TiGa (P4/mmm) (on the lattice of MnGa) was studied in DFT (PBEsol), where its nearest-neighbor distance averaged over all atoms equals 2.602 Å and its mean distance d$_{avg}$ of the 12 nearest atoms from the Ti site equals 2.625 Å.

Within DFT (PBE), ScGaAl$_{2}$N$_{4}$ (Cm, no. 8) (biaxially strained by +2.4% in the (010) plane) is found to have a unit-cell parameter a of 12.14 Å, a lattice parameter b of 3.197 Å, a c lattice constant of 5.754 Å, a density of 3.793 g cm⁻³, a nearest-neighbor distance averaged over all atoms of 1.957 Å and a minimum first-shell distance around Ga of 1.970 Å.

WC-type NbN (P-6m2) (+2.25% shear strain between [0001] and [1-100]) was studied in DFT (PBEsol), where its mean density of states in a window of roughly ±0.2 eV centred on E$_{F}$ equals 0.121 states/eV per atom, its strain-induced change in total energy equals 3.978 meV per atom and its σ$_{shear}$ equals 5.336 GPa.

WMo$_{2}$N$_{3}$ (C2/m, no. 12) (biaxially strained by +2% in the (001) plane) was studied in DFT (PBEsol), where its mean density of states in a window of roughly ±0.4 eV centred on E$_{F}$ equals 0.461 states/eV per atom, its strain-induced change in total energy equals 16.55 meV per atom and its mean biaxial stress (tension positive) equals 13.19 GPa.

Cu2AlGaO4 (P312) was studied in SCAN (remark: doubtful: it includes the strain energy of another functional's geometry), where its total energy with respect to the P$\bar{3}$m1-ordered phase equals -4.881 meV per atom.

In$_{2}$AlNAs$_{2}$ (P3m1, no. 156) was studied in DFT (PBE), where its density equals 5.153 g cm⁻³, its nearest-neighbor distance averaged over all atoms equals 2.295 Å, its unit-cell parameter a equals 3.992 Å, its c lattice constant equals 9.820 Å and its avg. 1NN shell distance (Al site) equals 1.879 Å.

Within revPBE, CaZnO$_{2}$ (P$\bar{6}$m2, no. 187) is found to have a harmonic average of the effective mass of holes over crystal directions of 1.179 m0.

Within DFT (PBEsol), ScLaSi2O7 (C2) is found to have a m$_{e}$* of 2.00 m0.

Within MACE-MPA-0 (machine-learned potential), Ta$_{2}$WN$_{3}$ (P3, no. 143) is found to have an elastic constant C$_{44}$ of 74.88 GPa, a Poisson's ratio ν$_{H}$ in the Hill approximation of 0.382, an aggregate compressional wave velocity V$_{P}$ of 5.130 km/s, an aggregate shear-wave velocity V$_{S}$ of 2.240 km/s and an elastic Debye temperature θ$_{D}$ of 338.3 K.

Within DFT (PBEsol), Ti3V2N5 (Immm) is found to have a ΔH$_{f}$ of -1.65 eV per atom.

PbSn4Se5 (I4/mmm) (+2.25% uniaxial strain along [100], other dimensions held) was studied in DFT (PBEsol), where its calculated VBM–CBM gap equals 0.00 eV.

Within DFT (PBEsol), Li$_{2}$BiGaO$_{4}$ (P$\bar{3}$m1, no. 164) is found to have a ΔH$_{f}$ of -1.48 eV per atom.